Calculated properties

HSE06 gives As on Si's site next to N on O's site in α-quartz SiO2 [P3221] (charge +1, spin 1/2, about C1 symmetry, nucleus: O with 1 Si at 1.67 Å and 1 As at 1.68 Å, 2.78 Å from the atom with the most spin) a ¹⁷O principal hyperfine coupling constant (smallest in magnitude) of 2.39 MHz, an oxygen-17 hyperfine interaction tensor eigenvalue with the middle absolute value of 2.90 MHz, a principal component of A(¹⁷O) with the largest absolute value of -9.00 MHz and a core-polarization contribution to the ¹⁷O isotropic hyperfine coupling constant of 2.69 MHz.
r2SCAN predicts that an In atom (with a share of the trapped electrons; neighbours O at 2.21, 2.25, 2.30, 2.39 and 2.42 Å; nearest metal In at 2.87 Å; 2.76 Å from the defect) at interstitial H (charge -1; as a hydroxyl; nearest metals Ga at 2.3 Å, Zn at 2.6 Å, In at 2.8 Å, In at 2.8 Å and Zn at 2.9 Å) in amorphous InGaZnO4 with a low mass density of 5.53 g cm⁻³ (remark: not checked against measurements; a learned potential made the glass; it may ionize in a larger cell; metals trap two of the electrons, and in HSE06 such forms are almost never as stable as charge +1; includes a lasting rearrangement of the glass; without the cell's charged background, about 0.2 eV higher per unit of positive charge; with the core hole its sign may differ) has an In 1s binding energy shift without final-state effects, relative to the In average in the defect-free film of 0.08 eV and an In 1s binding energy shift in the initial-state approximation, relative to the same atom without the defect of 0.17 eV.